| Formula | Method | Remark | Result | experiment |
|---|---|---|---|---|
| tetragonal InGaP₂(100) [zincblende (110)] deposited on tetragonal InGaAs₂(112) [zincblende (110)], fit 3 | r2SCAN+rVV10 with HSE06 band edges | not checked against measurements | band offset VBM(InGaP₂) − VBM(InGaAs₂) -0.51 eV; band offset CBM(InGaP₂) − CBM(InGaAs₂) 0.71 eV | - |
| orthorhombic PtO₂(110) deposited on cubic CsH(100) | r2SCAN+rVV10 with HSE06 band edges | - | band offset VBM(PtO₂) − VBM(CsH) -1.16 eV; band offset CBM(PtO₂) − CBM(CsH) -2.27 eV | - |
| Pca21 Bi2MoO6(120) on P3221 SiO2(10-10) | r2SCAN+rVV10 with HSE06 band edges | - | band offset VBM(Bi₂MoO₆) − VBM(SiO₂) 1.03 eV; band offset CBM(Bi₂MoO₆) − CBM(SiO₂) -3.79 eV | - |
| P31c Si3N4(10-10) on Fd-3m C(110) | r2SCAN+rVV10 with HSE06 band edges | - | band offset VBM(Si₃N₄) − VBM(C) -0.49 eV; band offset CBM(Si₃N₄) − CBM(C) 0.35 eV | the interface of C with Si3N4: valence band offset 2.7 eV (C's edge is the higher, film, C is epitaxial graphene on 6H-SiC, XPS) |
| tetragonal CdSnP₂(110) deposited on tetragonal AlInP₂(112) [zincblende (110)], fit 3 | r2SCAN+rVV10 | not checked against measurements | band offset VBM(CdSnP₂) − VBM(AlInP₂) 0.29 eV; band offset CBM(CdSnP₂) − CBM(AlInP₂) -0.68 eV | - |
| tetragonal Ga₂AsP(001) [zincblende (100)] deposited on cubic GaAs(100), fit 2 | r2SCAN+rVV10 with HSE06 band edges | not checked against measurements | band offset VBM(Ga₂AsP) − VBM(GaAs) -0.19 eV; band offset CBM(Ga₂AsP) − CBM(GaAs) 0.26 eV | - |
| hexagonal ZnO(112̄0) deposited on chalcopyrite AgAlTe₂(101) | r2SCAN+rVV10 with HSE06 band edges | - | band offset VBM(ZnO) − VBM(AgAlTe₂) -1.93 eV; band offset CBM(ZnO) − CBM(AgAlTe₂) -1.37 eV | - |
| tetragonal TlSe(211) deposited on orthorhombic Sc₂Te₃(001) | r2SCAN+rVV10 with HSE06 band edges | - | band offset VBM(TlSe) − VBM(Sc₂Te₃) -0.18 eV; band offset CBM(TlSe) − CBM(Sc₂Te₃) 0.01 eV | - |
| tetragonal AgAlS₂(110) deposited on tetragonal ZnSiAs₂(110), fit 2 | r2SCAN+rVV10 with dielectric-dependent hybrid r2SCAN band edges | this method missed its lab check | band offset VBM(AgAlS₂) − VBM(ZnSiAs₂) -1.59 eV; band offset CBM(AgAlS₂) − CBM(ZnSiAs₂) 0.44 eV | - |
| zircon-type HfSiO₄(101) deposited on tetragonal InGaSb₂(100) [zincblende (110)] | r2SCAN+rVV10 with HSE06 band edges | - | band offset VBM(HfSiO₄) − VBM(InGaSb₂) -3.45 eV; band offset CBM(HfSiO₄) − CBM(InGaSb₂) 3.72 eV | - |
| cubic GaP(110) deposited on perovskite YScO₃(100) | r2SCAN+rVV10 with HSE06 band edges | - | band offset VBM(GaP) − VBM(YScO₃) 2.67 eV; band offset CBM(GaP) − CBM(YScO₃) -1.42 eV | - |
| rhombohedral NiTiO₃(0001) deposited on trigonal SrMg₂As₂(0001) | r2SCAN+rVV10 with HSE06 band edges | - | band offset VBM(NiTiO₃) − VBM(SrMg₂As₂) -2.71 eV; band offset CBM(NiTiO₃) − CBM(SrMg₂As₂) -0.41 eV | - |